PBEsol ΔSCF on r2SCAN+rVV10 geometries predicts that an N atom (in C7H12HfNO2; bonded to 2 C and Hf; accepting an H bond from O) of the adsorbed product of the step O-Hf(C5H5)(NMe2)2* + H2O2 → O-Hf(C5H5)(NMe2)(OOH)* + HNMe2 (earlier: HfCp(NMe2)3 binds at O-H and loses NMe2 as HNMe2) on (101)-oriented α-cristobalite SiO$_2$ with a single-silanol surface concentration of 4.9 × 10¹⁴ cm⁻² (coverage 0.61 per nm²) (remark: not checked against measurements; the product may have lower forms) has a N 1s binding energy shift vs. N bound to 2 C and Hf in HfCp(NMe2)3 vapor of 0.22 eV.
HSE06 ΔSCF on r2SCAN geometries gives a Si-on-N antisite (Si$_{\mathrm{N}}$) in beta-Si$_3$N$_4$ (charge +1, on the N site with 3 Si at 1.73 Å, atom: N with 4 Si at 1.87 to 1.94 Å, 1.9 Å from the defect) (remark: such values missed their lab check) a N 1s BE shift referenced to the same crystallographic site in the pristine host of 2.20 eV and a N 1s XPS chemical shift vs. the mean of all nitrogen sites in the defect-free crystal of 1.90 eV.